Computed values

Mn3AlB4 in Pmmm was studied in DFT (r2SCAN), where its bulk modulus equals 151 GPa. Within r²SCAN+rVV10, Bi14Mo5O36 in C2 is found to have a bulk modulus of 74 GPa. Within r²SCAN+U+rVV10, CsRbCu4F12 in C2 is found to have a bulk modulus of 62 GPa. Ge2ON2 in C2/m was studied in DFT (r2SCAN), where its bulk modulus equals 216 GPa.